First-principles data

DFT (PBEsol) run on TaTi3V6W2 (R3m) finished: atomic volume = 15.0 A^3/atom
DFT (PBEsol) run on CsGeBiI6 (P-31m) finished: atomic volume = 45.6 A^3/atom
PET-OMat-S (machine-learned potential) run on Fe2ZnSi (P4/mmm) finished: atomic volume = 11.4 A^3/atom
optPBE-vdW run on HfIrSb (P42/mmc) finished: atomic volume = 22.0 A^3/atom